| formula | symmetry | method | enthalpy of formation [eV atom⁻¹] |
|---|---|---|---|
| CoIr | Pmma | r2SCAN meta-GGA | 0.0 |